DFT results

TiBr3 [Pm-3m] / rev-vdW-DF2 / heat of formation: -0.99 eV atom⁻¹; vs experiment: TiBr3 (phase not stated): formation enthalpy -550.2 kJ/mol (298.15 K)
tetragonal Fe2ZrP2 [I4/mmm, No. 139], spin-paired calculation / r2SCAN meta-GGA / density: 6.98 g/cm^3 / cohesive energy (E_coh): 5.15 eV atom⁻¹ / total DOS at the Fermi energy: 0.411 per eV per atom
MnVN2 [C2/m] / r2SCAN meta-GGA / magnetization M: 0.00 μB/atom
orthorhombic MoNb2B4 [Immm, No. 71] / r2SCAN meta-GGA / magnetization M: 0.00 μB/atom
rhombohedral EuThB2O6 [R-3, No. 148] / r2SCAN meta-GGA / heat of formation: -3.21 eV atom⁻¹
orthorhombic Si2H6Te [Fmm2, No. 42] / r²SCAN+rVV10 / mean atomic volume: 15.8 Å³ per atom
L12 Pd3Fe / DFT (PBE) / mean atomic volume: 14.7 Å³ per atom
tetragonal CuLi4Cl5 [P4/nmm, No. 129] / r2SCAN meta-GGA / mean atomic volume: 17.6 Å³ per atom